Simulation summary

HSE06 gives hexagonal Zr8Sc (P6/mmm) (remark: doubtful: it includes the strain energy of another functional's geometry) a formation energy per atom of 0.0 eV per atom. RPA@r2SCAN gives rhombohedral cesium niobate (R3m) a formation energy per atom of -2.5 eV per atom. PET-OMat-S (machine-learned potential) predicts that tetragonal Ir8W (I4/mmm) has a formation energy per atom of -0.2 eV per atom. PBEsol gives tetragonal Ba2NaRbP2 (P-4m2) a formation energy per atom of -0.7 eV per atom. HSE06 predicts that tetragonal BiGaPd2Hf2 (P-4m2) has a formation energy per atom of -0.7 eV per atom. PBEsol gives tetragonal W2CaSrO8 (I-4) a formation energy per atom of -2.7 eV per atom. HSE06 gives tetragonal MoHf4N4 (I4/m) a formation energy per atom of -1.5 eV per atom. LDA gives hexagonal BeKP (P6_3/mmc) a formation energy per atom of -0.5 eV per atom. LAK predicts that orthorhombic Ga2Tl2SeTe3 (Fmm2) (remark: doubtful: it includes the strain energy of another functional's geometry) has a formation energy per atom of -0.4 eV per atom. MACE-MPA-0 (machine-learned potential) gives orthorhombic HgNb3Ta2 (Cmmm) a formation energy per atom of 0.1 eV per atom. MACE-MPA-0 (machine-learned potential) gives rhombohedral GaTa2Se2 (R-3m) (remark: doubtful: it includes the strain energy of another functional's geometry) a formation energy per atom of -0.4 eV per atom. PBEsol gives rhombohedral ZnIr2Sc4 (R-3m) a formation energy per atom of -0.7 eV per atom. PBEsol gives MgGaAlS3Se (Cm) a formation energy per atom of -1.0 eV per atom. HSE06 predicts that orthorhombic Al2La2ZnMg (Immm) has a formation energy per atom of -0.3 eV per atom. PET-MAD-S 1.6 (machine-learned potential) predicts that CsICl6 (R-3) has a formation energy per atom of -0.8 eV per atom. HSE06 gives cubic ordered MgSe0.75S0.25 (P-43m) (remark: doubtful: it includes the strain energy of another functional's geometry) a formation energy per atom of -1.4 eV per atom. PBEsol predicts that ZnHfN2 (I41/amd) has a formation energy per atom of -1.1 eV per atom. PET-MAD-S 1.6 (machine-learned potential) gives cubic ordered Ta0.25Nb0.75C (Pm-3m) a formation energy per atom of -0.7 eV per atom. PBEsol predicts that PbPdSe2O6 (C2/c) has a formation energy per atom of -0.9 eV per atom. PBEsol predicts that Ca2CuRh3 (R-3m) has a formation energy per atom of -0.3 eV per atom. WC predicts that CaPbSn2O6 (P4/mmm) (remark: doubtful: it includes the strain energy of another functional's geometry) has a formation energy per atom of -1.8 eV per atom. PBEsol gives C6H14N4O4Se2 (P-1) (remark: doubtful: it includes the strain energy of another functional's geometry) a formation energy per atom of -0.4 eV per atom. r2SCAN predicts that Al4NP2Sb (Ima2) has a formation energy per atom of -0.5 eV per atom. r2SCAN gives hexagonal Co5Ca (P6/mmm) a formation energy per atom of 0.1 eV per atom.